Simulation summary

| Formula | Symmetry | Method | Result |
|---|---|---|---|
| TiSnF6 | R-3 | DD-RSH-CAM with spin-orbit coupling | calculated excess of the least direct gap over the band gap by DD-RSH-CAM 0.00 eV |
| RbSnCl2F | Cm | DFT-HSE06 | calculated band gap 5.0 eV |
| KP7 | P2_1/m | DFT-HSE06 | calculated band gap 1.7 eV |
| 1T-Ta2CS2 | - | r2SCAN+rVV10 | volume 16 Å³/atom |